Computed values

HSEsol predicts that KInCl3 (R3, No. 146) ((0001) biaxial strain, ε = -1%) has a calculated energy band gap of 2.93 eV. r²SCAN+rVV10 predicts that ZrCoGe2Si2 (R3m, No. 160) has a calculated energy band gap of 0.00 eV. hybrid DFT (HSE06) predicts that Au2HgSiS4 (I-42m, No. 121) has a calculated energy band gap of 0.76 eV. PBEsol+SOC predicts that Ru2Ni3 (C2/m) has a calculated energy band gap of 0.00 eV. hybrid DFT (HSE06) gives Ge2S3 (R-3) (+1% uniaxial strain along [0001]) a calculated energy band gap of 0.87 eV. hybrid DFT (HSE06) predicts that LaNi (Cmcm, No. 63) has a calculated energy band gap of 0.00 eV. Measurements on LaNi (Cmcm) find a band gap of 0 eV (a metal, no gap). hybrid DFT (HSE06) predicts that niobium diboride (NbB2) (Pmmn, No. 59) has a calculated energy band gap of 0.00 eV. In the lab, NbB2 (AlB2 type, P6/mmm) shows a band gap of 0 eV (a metal, no gap). r²SCAN+D3(BJ) predicts that PtZr3SSe7 (P3m1, No. 156) has a calculated energy band gap of 0.31 eV. mBEEF predicts that dicobalt nitride (Co2N) (Pnnm, No. 58) ((001) biaxial strain, ε = +2.4%) has a calculated energy band gap of 0.00 eV. revM06 gives AgZnPO4 (I-4) (+1.6% biaxial strain in the (001) plane) a calculated energy band gap of 5.78 eV. PBEsol+D3(BJ)-ATM gives CaCdNH (P63mc, No. 186) a calculated energy band gap of 1.13 eV. hybrid DFT (HSE06) predicts that cubic pyrochlore calcium pyrotantalate has a calculated energy band gap of 3.79 eV. DFT (PBEsol) gives Ca6Sn2O (Fm-3m, No. 225) (remark: doubtful: the gap is so narrow that the bands may be crossed or inverted) a calculated energy band gap of 0.14 eV. PBEsol+DMFT predicts that Ni2C (I4/mcm, No. 140) has a calculated energy band gap of 0.00 eV. hybrid DFT (HSE06) predicts that HfCo3 (Pm-3m) (on the lattice of HfIr3) has a calculated energy band gap of 0.00 eV. GW (G0W0@r²SCAN) predicts that stannic oxide (SnO2) (Ibam, No. 72) has a calculated energy band gap of 3.40 eV. Experiment gives SnO2 (P42/mnm) a band gap of 3.6 eV (bulk). hybrid DFT (HSE06) gives YAgO2 (P2/m, No. 10) a calculated energy band gap of 2.71 eV. TM predicts that B4N2PAs (P3m1, No. 156) has a calculated energy band gap of 0.00 eV. LAK predicts that La5Te (P4/mmm, No. 123) has a calculated energy band gap of 0.00 eV. TASK gives MgCdSSe (R3m) a calculated energy band gap of 3.02 eV. hybrid DFT (HSE06) predicts that A15 Ta3Sn ((001) biaxial strain, ε = -3.6%) has a calculated energy band gap of 0.00 eV. When unstrained Ta3Sn (A15, Pm-3n) is measured, the band gap is 0 eV (a metal, no gap). HSE12s gives AlB2-type ScB2 (P6/mmm) (+1.6% biaxial strain in the (0001) plane) a calculated energy band gap of 0.00 eV. Experimentally, unstrained ScB2 (P6/mmm) has a band gap of 0 eV (a metal, no gap). PBEsol+DMFT predicts that L10 MnPd (P4/mmm) (+1% uniaxial strain along [001]) has a calculated energy band gap of 0.00 eV. DFT (LDA) predicts that Hf2N2Se (Immm) has a calculated energy band gap of 1.76 eV.